SrGa6 (P4/mmm) was studied in r2SCAN meta-GGA, where its density equals 5.75 g/cc.